Q: What does a mean-field microkinetic model on r2SCAN+rVV10//rev-vdW-DF2 (worse than guessing on published processes) give for Ni(CH2CHCH2)2/AlH(CH3)2 thermal ALD of NiAl (Ni(CH2CHCH2)2 dosed first) on Al-terminated NiAl(100) (doses: 10 Pa for 2 s then 100 Pa for 10 s, with 5 s purges) (remark: this model missed its lab check; growth from the precursor alone may be false; the model has no sink for the precursor's carbon, so any that stays limits growth; saturation is unsure, as dense layers rebuild the surface; growth; the co-reactant alone keeps depositing its own metal)?
A: The net GPC (Al, 100 °C) is 4.3 atoms/nm² and the net GPC (Ni, 100 °C) is 3.0 atoms/nm².